one Co adatom on unsupported graphene with one missing C atom, under 2% biaxial tension
functional: HSE06+rVV10 on r2SCAN+rVV10 geometries
remark: the same calculation in r2SCAN+rVV10 missed its lab check
binding energy (at its deepest site, against the free atom, positive if bound): 6.71 eV
energy relative to the free atom (at the transition state for passing through): -4.41 eV
energy relative to an adatom on the pristine sheet (at its deepest site): -6.28 eV
energy relative to an adatom on the pristine sheet (at the transition state for passing through): -3.97 eV

gas-phase dissociation RuMe(CO)⁺ → Ru(CO)⁺ + CH3
functional: ωB97M-V//ωB97X-D3(BJ)
remark: not checked against measurements
dissociation energy at 0 K: 2.28 eV

gas-phase oxidative addition NbCp(CO)3 + SiH4 → NbH(SiH3)Cp(CO)3
functional: PW6B95-D3(BJ)//ωB97X-D3(BJ)
remark: the same calculation in ωB97M-V missed its lab check on activation energies
transition-state enthalpy at 298 K (relative to the separated reactants, singlet path, step 2 of 2): -81.3 kJ/mol

Cu3Sn (P63/mmc), r2SCAN structure
functional: PBEsol + Boltzmann transport with a constant relaxation time
remark: the same calculation in r2SCAN missed its lab check on Hall coefficients for a constant mean free path
ordinary weak-field Hall coefficient at 295 K (negative if electron-like) (field along a): 1.09 ×10⁻¹⁰ m³/C
ordinary weak-field Hall coefficient at 295 K (negative if electron-like) (field along c): 0.845 ×10⁻¹⁰ m³/C
ordinary weak-field Hall coefficient at 295 K (negative if electron-like) (averaged over directions): 1.00 ×10⁻¹⁰ m³/C